Calculated properties

YBO2Se (space group Cmc2_1) | HSE06 hybrid DFT | ε∞ 3.80 | optical index n 1.95 | birefringence Δn 0.347 | reflectance in the transparent region below the gap 0.104 | electronic polarizability 11.2 Å³ per formula unit
MnCu2YSr2O7 (space group Ima2) | r2SCAN+U and PBEsol+U | ε∞ 6.41 | ε_ionic 11.4 | optical index n 2.53 | birefringence Δn 0.444 | reflectance in the transparent region below the gap 0.188 | electronic polarizability 25.8 Å³ per formula unit
Ba2SrRuO6 (barium strontium ruthenium oxide) (space group I4/m) | HSE06 hybrid DFT | ε∞ 4.91 | optical index n 2.21 | birefringence Δn 0.046 | reflectance in the transparent region below the gap 0.143 | electronic polarizability 20.9 Å³ per formula unit
Ca3BO3As (space group P6_3/mmc) | HSE06 hybrid DFT | ε∞ 4.62 | optical index n 2.15 | birefringence Δn 0.142 | reflectance in the transparent region below the gap 0.133 | electronic polarizability 17.6 Å³ per formula unit